Crystal; Space group; System; Theory; Remark; Isotropic ³¹P hyperfine coupling constant [MHz]; ³¹P anisotropic hyperfine coupling constant b (A∥ = a + 2b) [MHz]
zincblende GaP; F-43m, cubic; gallium–phosphorus divacancy, charge -1, spin 1/2, about Cs symmetry, nucleus: P with 4 Ga at 2.36 to 2.37 Å, 5.84 Å from the atom with the most spin, mean of 2 alike; PBEsol on HSE06 geometries; "this charge is never the stable one; the isotropic part lacks core polarization; in a test radical the isotropic part was over 25% off the all-electron value"; 25.0; 2.95
cubic InP; F-43m, cubic; In vacancy defect, charge 0, spin 1/2, about Cs symmetry, nucleus: P with 4 In at 2.54 to 2.60 Å, 2.6 Å from the atom with the most spin, mean of 2 alike; HSE06 hybrid DFT; "a lower, rearranged state exists; the state is in doubt; the isotropic part lacks core polarization"; 172; 16.5